According to MS1, the (010) Ba₄SiCl₄ surface in C2/m (d_slab = 9.3 Å) has an E_vac − E_VBM of 2.30 eV.
According to DFT-LDA, the (11-20) Y₂CS surface in P6₃/mmc (d_slab = 5.5 Å) has an E_vac − E_VBM of 3.62 eV.
According to HSEsol, a 2D slab of HfSn₂S₃Se₃ in R3 (3L) (remark: doubtful) has an E_vac − E_VBM of 6.34 eV.
At the DFT (PBEsol) level, the (11-20) Ba₂AuN surface in R3m (d_slab = 4.0 Å) shows an E_vac − E_VBM of 2.80 eV.
According to DFT-LDA, the (100) K₃BiO₄ surface in P-1 (d_slab = 12.1 Å) has an E_vac − E_VBM of 4.49 eV.
When SiO2 (amorphous) is measured, the ionisation energy is 9.4 eV. At the HSE06@PBE level, the (0001) alpha-quartz SiO₂ surface in P3₂21 (d_slab = 5.5 Å) shows an E_vac − E_VBM of 9.62 eV.
At the HISS level, the (11-20) RbKCd₂As₂ surface in P-3m1 (d_slab = 6.8 Å) shows an E_vac − E_VBM of 4.35 eV.
At the HSE06 hybrid DFT level, a 2D slab of WSTe shows an E_vac − E_VBM of 5.33 eV.
According to HSE06 hybrid DFT, the (010) CuSnSbSe₃ surface in P2₁/m (d_slab = 8.0 Å) has an E_vac − E_VBM of 5.27 eV.
According to HSE06 hybrid DFT, N(O) in a sheet of Sr₂ZnO₂I₂ (1 of 8 replaced) has an E_vac − E_VBM of 5.88 eV.
According to HSE06 hybrid DFT, the (11-20) Sc₄C₂SSe surface in P-6m2 (d_slab = 8.6 Å) has an E_vac − E_VBM of 4.60 eV.
At the DFT (PBEsol) level, a neutral Lu-on-Sc antisite in a sheet of LuScS2Br2 (36-atom cell) shows an E_vac − E_VBM of 6.65 eV.